Task: estimate the r²SCAN result for 4H-SiC (P63mc) with O on 2.78% of the C sites (1.3×10²¹ cm⁻³) (periodic array of neutral dopants, site beside 4 Si (quasi-cubic), at the undoped r2SCAN lattice, lowest competing form, site symmetry m) (remark: not checked against measurements).
Answer: energy relative to the preferred form with site symmetry m 0.06 eV, average O nearest-neighbor distance 2.034 Å, d_min(O–NN) 1.681 Å, largest first-shell O–neighbor separation 2.430 Å and off-centre displacement of oxygen 0.71 Å